rhombohedral Ni-Fe compound NiFe (R-3m), (10-11) facet, film thickness 6.4 Å; GGA-PBEsol; D(E) averaged from about 0.2 eV below to about 0.2 eV above E_F: 1.111 states/eV per atom; near-E_F spin polarization: -66.61 %; max. atomic spin moment m_s: 2.771 μB
orthorhombic tantalum rhodium telluride TaRhTe4 (Pmn21), two-dimensional crystal, layer count 2; GGA-PBE (remark: doubtful); D(E) averaged from about 0.2 eV below to about 0.2 eV above E_F: 0.170 states/eV per atom
theta-TaN (P-6m2), (11-20) facet, film thickness 8.9 Å; GGA-PBE; D(E) averaged from about 0.2 eV below to about 0.2 eV above E_F: 0.530 states/eV per atom
Hf3TaS3Se5 (Pm), sheet, 1 layer; vdW-DF-cx; D(E) averaged from about 0.2 eV below to about 0.2 eV above E_F: 0.297 states/eV per atom
orthorhombic NiCoGeSi (Pmc21), (010) facet, film thickness 17.7 Å; r²SCAN; D(E) averaged from about 0.2 eV below to about 0.2 eV above E_F: 0.345 states/eV per atom
orthorhombic nickel indium antimonide Ni2InSb (Pmn21), (100) facet, film thickness 7.6 Å; GGA-PBE; D(E) averaged from about 0.2 eV below to about 0.2 eV above E_F: 0.490 states/eV per atom
NiSb2 (Pnnm), (100) surface, 7.8 Å film; LDA; D(E) averaged from about 0.2 eV below to about 0.2 eV above E_F: 0.599 states/eV per atom
hexagonal platinum telluride PtTe (P63/mmc), (10-10) facet, film thickness 7.3 Å; GGA-PBE; D(E) averaged from about 0.2 eV below to about 0.2 eV above E_F: 0.523 states/eV per atom
rock-salt CdO, (001) facet, film thickness 11.8 Å; PBE+D3(BJ); D(E) averaged from about 0.2 eV below to about 0.2 eV above E_F: 0.051 states/eV per atom
cubic PdSe2, (111) facet, film thickness 10.9 Å; r²SCAN; D(E) averaged from about 0.2 eV below to about 0.2 eV above E_F: 0.679 states/eV per atom
WC-type NbN (P-6m2); GGA-PBEsol; D(E) averaged from about 0.2 eV below to about 0.2 eV above E_F: 0.124 states/eV per atom
tungsten ruthenium oxide WRuO4, (100)-oriented film, thickness ≈ 10 Å, indexed as {110} in the underlying tetragonal cell, S substituted for the outermost O; LDA; D(E) averaged from about 0.2 eV below to about 0.2 eV above E_F: 0.446 states/eV per atom; near-E_F spin polarization: 2.27 %; max. atomic spin moment m_s: 0.529 μB
MoW5 (Cmmm), (010) surface, 13.5 Å film; GGA-PBE; D(E) averaged from about 0.2 eV below to about 0.2 eV above E_F: 0.643 states/eV per atom
tetragonal thorium silicide ThSi2 (I41/amd); r²SCAN; D(E) averaged from about 0.2 eV below to about 0.2 eV above E_F: 0.652 states/eV per atom
tetragonal cobalt palladium iodide CoPd5I2 (I4/mmm), two-dimensional crystal, layer count 2; r²SCAN (remark: doubtful: the cells may be in different spin or electronic states, so their differences needn't come from the stated change); D(E) averaged from about 0.2 eV below to about 0.2 eV above E_F: 0.866 states/eV per atom; near-E_F spin polarization: -38.76 %; max. atomic spin moment m_s: 2.487 μB
rhombohedral GeSb2Te4 (R-3m), (10-11) facet, film thickness 7.6 Å; r²SCAN; D(E) averaged from about 0.2 eV below to about 0.2 eV above E_F: 0.502 states/eV per atom
trigonal tungsten molybdenum germanide WMoGe2 (P-3m1); GGA-PBEsol; D(E) averaged from about 0.2 eV below to about 0.2 eV above E_F: 0.501 states/eV per atom
TaIrSi2 (Pmn21), (100) surface, 10.3 Å film; GGA-PBEsol; D(E) averaged from about 0.2 eV below to about 0.2 eV above E_F: 0.451 states/eV per atom
orthorhombic hafnium zirconium nitride Hf3ZrN4 (Imm2), (100) facet, film thickness 4.7 Å; GGA-PBE; D(E) averaged from about 0.2 eV below to about 0.2 eV above E_F: 0.662 states/eV per atom
rock-salt HfC (Fm-3m), (001) facet, film thickness 4.7 Å; GGA-PBE (remark: doubtful); D(E) averaged from about 0.2 eV below to about 0.2 eV above E_F: 0.122 states/eV per atom
orthorhombic Pd2GeSi (Pmn21), (100) facet, film thickness 3.5 Å; GGA-PBE; D(E) averaged from about 0.2 eV below to about 0.2 eV above E_F: 0.440 states/eV per atom
hexagonal MoTaCN (P-6m2), (11-20) facet, film thickness 7.3 Å; GGA-PBEsol; D(E) averaged from about 0.2 eV below to about 0.2 eV above E_F: 0.507 states/eV per atom
tetragonal Pt-Ni-Al compound PtNiAl2 (I4/mmm), (100) facet, film thickness 8.3 Å; GGA-PBEsol; D(E) averaged from about 0.2 eV below to about 0.2 eV above E_F: 0.367 states/eV per atom
monoclinic Ru-Cu-Al compound Ru4Cu3Al3 (C2/m), (100) facet, film thickness 21.8 Å; r²SCAN; D(E) averaged from about 0.2 eV below to about 0.2 eV above E_F: 0.704 states/eV per atom
LaNiZn (P-62m), (10-10) surface, 18.9 Å film; LDA; D(E) averaged from about 0.2 eV below to about 0.2 eV above E_F: 0.774 states/eV per atom
CuSc (Cmcm); LDA (VWN); D(E) averaged from about 0.2 eV below to about 0.2 eV above E_F: 0.835 states/eV per atom
ThB6 (Pm-3m), (311) surface, 3.7 Å film; r2SCAN+D4; D(E) averaged from about 0.2 eV below to about 0.2 eV above E_F: 0.386 states/eV per atom
Ru-Al compound RuAl, (110)-oriented film, approx. thickness 11 Å, Ti instead of the outermost Al; GGA-PBE; D(E) averaged from about 0.2 eV below to about 0.2 eV above E_F: 0.714 states/eV per atom
HfTaCrN3 (Imm2); GGA-PBEsol; D(E) averaged from about 0.2 eV below to about 0.2 eV above E_F: 0.405 states/eV per atom; near-E_F spin polarization: -2.41 %; max. atomic spin moment m_s: 2.051 μB
rhombohedral potassium titanium selenide KTiSe2 (R3m), (11-20) facet, film thickness 5.6 Å; LDA; D(E) averaged from about 0.2 eV below to about 0.2 eV above E_F: 0.507 states/eV per atom; max. atomic spin moment m_s: 0.000 μB
cubic Cu-Al compound CuAl3 (Pm-3m), (111) facet, film thickness 6.7 Å; r²SCAN (remark: doubtful); D(E) averaged from about 0.2 eV below to about 0.2 eV above E_F: 0.374 states/eV per atom
C14 Mn2Ta, (10-10) facet, film thickness 8.2 Å; GGA-PBEsol (remark: doubtful); D(E) averaged from about 0.2 eV below to about 0.2 eV above E_F: 1.502 states/eV per atom